Simulation summary

Compound & Space group & System & Theory & Remark & Result \\
\hline
In$_{6}$Ag$_{2}$Au$_{5}$Sb$_{2}$ & P1 & neutral Au vacancy (site 4 of 5), 30-atom cell, from the pure elements & hybrid DFT (HSE06) & doubtful: it includes the strain energy of another functional's geometry & formation energy 0.67 eV \\
Ni$_{4}$CoSi$_{10}$ & C2/m & - & DFT (LDA) & - & density of states within about 0.4 eV of the Fermi level 0.236 states/eV per atom \\
(1 0 0)-oriented Sn$_{6}$Au$_{2}$Pd surface & C2/m & 10.1 Å film & DFT-PBEsol & - & work function 4.42 eV \\
ordered Mg$_{0.25}$Zn$_{0.75}$Se & P$\bar{4}$3m & neutral Zn vacancy, 32-atom cell, from the pure elements & TM & doubtful: it includes the strain energy of another functional's geometry & formation energy 3.41 eV \\
Sn$_{3}$TaSSe$_{7}$ & P3m1 & Br atom occupying a S lattice site, 1 in 4 & r²SCAN+D3(BJ)-ATM & - & density of states within about 0.4 eV of the Fermi level 0.266 states/eV per atom \\
(1 1 0)-oriented Zn$_{2}$Ba$_{3}$Ge$_{4}$ surface & C2/m & 8.2 Å film & DFT (r2SCAN) & - & work function 2.93 eV \\
Mo$_{2}$W$_{5}$Ta$_{5}$ & C2/m & neutral Ta vacancy (next to 2 Mo, 6 Ta and 6 W), 36-atom cell & rev-vdW-DF2 & - & density of states within about 0.4 eV of the Fermi level 0.650 states/eV per atom \\
HgZn$_{5}$Cd$_{2}$S$_{2}$Te$_{6}$ & Amm2 & - & hybrid DFT (HSE06) & doubtful: it includes the strain energy of another functional's geometry & energy of mixing from CdHg3STe3 and CdZn3STe3 in the Pmm2 structure 0.919 meV/atom \\
CoPdSi & P4/nmm & (100) surface, 3.5 Å film & hybrid DFT (HSE06) & - & calculated band gap 0.00 eV \\
Zn$_{3}$CdS$_{3}$Te & Imm2 & - & DFT (r2SCAN) & - & formation energy -0.77 eV per atom \\
Mn$_{23}$C$_{6}$ & Fm$\bar{3}$m & - & MVS & - & density of states within about 0.4 eV of the Fermi level 1.035 states/eV per atom; spin polarisation near the Fermi level 30.33 %; largest spin moment on one atom 3.302 μB \\
Sn$_{3}$S$_{4}$Se$_{2}$ & - & neutral Se antisite on the Sn site (next to 5 S and 1 Se) in a sheet, 27-atom cell & HSE06@PBE & - & electron affinity 4.73 eV \\
AlLuO$_{3}$ & Imma & neutral Li at an interstitial site, 40-atom cell, from the pure elements & hybrid DFT (HSE06) & doubtful: it includes the strain energy of another functional's geometry & formation energy 4.58 eV \\
(10$\bar{1}$0)-oriented Al$_{3}$Ni$_{2}$Pt surface & P$\bar{3}$m1 & 10.8 Å film & hybrid DFT (HSE06) & - & calculated band gap 0.00 eV \\
Sn$_{3}$Ni$_{2}$ & - & slab model of the (0001) surface, about 12 Å thick, with Al for the outermost Sn & HSE12s & - & work function 4.32 eV \\
(0 0 1)-oriented Zr$_{2}$Sc$_{2}$N$_{3}$ surface & C2/m & 16.3 Å film & hybrid DFT (HSE06) & - & density of states within about 0.2 eV of the Fermi level 0.354 states/eV per atom \\
HgMnO3 & R-3 & neutral Hg-on-Mn antisite, 40-atom cell & DFT (r2SCAN) & - & mean outward shift of the defect site's first shell of neighbours 0.262 Å; largest shift of a host atom 0.403 Å \\
AlKS$_{2}$ & C2 & - & DFT (r2SCAN) & - & lattice constant a 12.13 Å; lattice constant b 7.035 Å; lattice constant c 5.827 Å \\
CrAsTe & P213 & (001) surface, 6.3 Å film & hybrid DFT (HSE06) & doubtful: the k-points may have missed a band edge, or a crossing of bands & calculated band gap 0.84 eV \\
Mo$_{2}$WZrS$_{8}$ & P$\bar{6}$m2 & Cr atom occupying a Mo lattice site, 1 in 6 & r²SCAN+rVV10 & - & substitution energy 1.33 eV \\
NbW4CN4 & P3m1 & - & DFT (r2SCAN) & - & formation energy -0.37 eV per atom \\
ordered Sn$_{0.25}$Si$_{0.75}$ & P$\bar{4}$m2 & - & hybrid DFT (HSE06) & - & calculated widest gap near the Fermi level 0.626 eV; calculated gap between filled and empty levels 0.626 eV \\
W$_{2}$CaB$_{6}$ & Immm & - & BEEF-vdW & - & density of states within about 0.4 eV of the Fermi level 0.277 states/eV per atom \\
LuFrSe$_{2}$ & - & slab model of the (11$\bar{2}$0) surface, about 8 Å thick (on the ordered crystal's own axes), with Tl for the outermost Fr & HSEsol & - & calculated band gap 2.21 eV \\